- CsRbMg2Bi2 in P4mm: LDA (remark: doubtful: it includes the strain energy of another functional's geometry) enthalpy of mixing ΔH_mix from the P4/nmm end members CsMgBi and RbMgBi 3.642 meV/atom